Calculated properties

With r²SCAN+D3(BJ), we obtain for K2NiF4-type calcium orthosilicate(100) surface (5.3 Å film) a computed minimum direct band gap of 3.220 eV.

Calculations on rhombohedral Au3AgSn3 [R-3] with rev-vdW-DF2 (remark: doubtful: it includes the strain energy of another functional's geometry) yield a heat of formation of -0.02 eV per atom.

Calculations on a neutral Al vacancy (5-fold site) in La2AuZn4Al3 [P-4m2] (30-atom cell, from the pure elements) with hybrid DFT (HSE06) (remark: doubtful: it includes the strain energy of another functional's geometry) yield a formation energy of 1.54 eV.

With hybrid DFT (HSE06), we obtain for PbFCl-type NdSF(100) surface (3.9 Å film) an ionisation energy of 7.11 eV.

Calculations on Mn4Fe4PdPtNi2 [Cm] with MACE-MPA-0 (machine-learned potential) yield a transverse elastic wave velocity in the polycrystal of 2.706 km/s and a Debye temperature Θ_D from the average sound velocity of 384.6 K.

With DFT (PBEsol), we obtain for orthorhombic TiWB2 [Pmc21] a heat of formation of -0.84 eV per atom.

Calculations on WRh5 [Amm2] with DFT (PBEsol) yield a Debye temperature Θ_D from the average sound velocity of 430.5 K.

Calculations on a B-on-Zn substitution in ilmenite-type zinc metasilicate [R-3] (1 in 8) with hybrid DFT (HSE06) yield a computed widest DOS gap near the Fermi level E_F of 5.306 eV and a computed energy gap between occupied and unoccupied states of 0.000 eV.

With hybrid DFT (HSE06), we obtain for neutral O(i) in orthorhombic Cd3S2Se [Immm] (30-atom cell, from the pure elements) (remark: doubtful: it includes the strain energy of another functional's geometry) a formation energy of -0.67 eV.

Calculations on orthorhombic Co2WSi2 [Fmmm] with r²SCAN+rVV10 yield an atomic volume of 12.0 A^3/atom.

Calculations on cubic strontium hexafluorogermanate(001) surface [Fm-3m] (12.6 Å film) with DFT (r2SCAN) yield an ionisation energy of 9.22 eV.

With DFT (PBEsol), we obtain for orthorhombic FeCo2B(010) surface [Pnma] (13.0 Å film) a computed E_gap of 0.00 eV.

Calculations on Mg(Ag) in tetragonal Ca2Pd3AgAs4 [P-4m2] (1 in 4) with DFT (PBEsol) yield a density of states within about 0.4 eV of the Fermi energy of 0.348 states/eV per atom.

Calculations on neutral Va(Ag) (next to 9 Ag and 3 Cu) in trigonal Ag8Cu [P-31m] (27-atom cell) with DFT (r2SCAN) (remark: doubtful) yield a density of states within about 0.4 eV of the Fermi energy of 0.270 states/eV per atom.

With PBEsol+D3, we obtain for BaSrSO [I-4m2] an atomic volume of 24.2 A^3/atom.

Calculations on a neutral Cu-on-P antisite (4-fold site) in La3Cu4P4O2 [I4/mmm] (26-atom cell) with DFT (r2SCAN) yield a density of states within about 0.4 eV of the Fermi energy of 0.166 states/eV per atom.